[r²SCAN] cubic GdPd3 (space group Pm-3m, cubic): nearest neighbours (Gd–Pd) = 2.91 Å
[r²SCAN] cubic O7SiV2 (space group Pa-3, cubic): shear modulus = 51.7 GPa, Young's modulus = 124 GPa, Poisson ratio = 0.20, density = 2.97 g/cm³, hydrostatic bulk modulus = 69.8 GPa, universal anisotropy index = 0.18
[r2SCAN+rVV10] orthorhombic MnSbSe3 (space group Pnma, orthorhombic): states at the Fermi level per eV per atom of its element (Mn 3d) = 0.25, states at the Fermi level per eV per atom of its element (Sb 5s) = 0.022, states at the Fermi level per eV per atom of its element (Sb 5p) = 0.056, states at the Fermi level per eV per atom of its element (Se 4p) = 0.25
[r²SCAN] orthorhombic Al2W (space group Cmcm, orthorhombic): absorption of a small sphere in water (400 to 700 nm) = 8.0 μm²/μm³, absorption of a small sphere in water (700 to 1350 nm) = 3.5 μm²/μm³
[r²SCAN] TiPd2Au2 (space group C2/m): nearest neighbours (Ti–Pd) = 2.74 Å, nearest neighbours (Pd–Au) = 2.79 Å
[r²SCAN] tetragonal AlAu3Y2Zn4 (space group P-4m2, tetragonal): interband ε2 (0.5 eV) = 99, interband ε2 (0.75 eV) = 46, interband ε2 (1 eV) = 29, interband ε2 (1.25 eV) = 17, interband ε2 (1.5 eV) = 12, interband ε2 (2 eV) = 8.6
[r²SCAN] tetragonal FeRh3Zn2 (space group P4/mmm, tetragonal): absorption of a small sphere in water (400 to 700 nm) = 13 μm²/μm³, absorption of a small sphere in water (700 to 1350 nm) = 5.3 μm²/μm³
[r2SCAN+rVV10] monoclinic F8Ge2Zr (space group C2/m, monoclinic) (remark: elastically unstable): elastic constant (C11) = 46.1 GPa, elastic constant (C12) = 2.3 GPa, elastic constant (C13) = 15.1 GPa, elastic constant (C22) = 120 GPa, elastic constant (C23) = 12.8 GPa, elastic constant (C33) = 32.2 GPa
[r2SCAN+rVV10] phosphammite (H9N2O4P): distance to the next valence band = 0.00 eV
[r2SCAN+rVV10] monoclinic Br6CsNaZn2 (space group C2/c, monoclinic): nearest neighbours (Zn–Br) = 2.32 Å, nearest neighbours (Na–Br) = 2.82 Å, nearest neighbours (Cs–Br) = 3.69 Å
[r²SCAN] tetragonal Pd2PtRu (space group P4mm, tetragonal): formation energy = 0.04 eV/atom
[r²SCAN] tetragonal Sc9YZr2 (space group P4/mmm, tetragonal): states at the Fermi level per eV per atom of its element (Y 4d) = 0.87, states at the Fermi level per eV per atom of its element (Sc 3d) = 0.64, states at the Fermi level per eV per atom of its element (Zr 4d) = 0.89
[r²SCAN] orthorhombic AlIr3Ti2 (space group Cmmm, orthorhombic): theoretical band gap with spin-orbit coupling = 0.00 eV
[r²SCAN] orthorhombic Rh3TiZn2 (space group Cmmm, orthorhombic): permittivity at 633 nm (ε1) = 6.6, permittivity at 633 nm (ε2) = 22
[r²SCAN] orthorhombic Pd2PtTi (space group Cmcm, orthorhombic): nearest neighbours (Ti–Pt) = 2.72 Å, nearest neighbours (Pd–Pd) = 2.73 Å
[HSE06] monoclinic Ga2SSeTe (space group Cc, monoclinic): theoretical least direct gap = 1.95 eV, theoretical band gap with spin-orbit coupling = 1.85 eV, theoretical least direct gap with spin-orbit coupling = 1.85 eV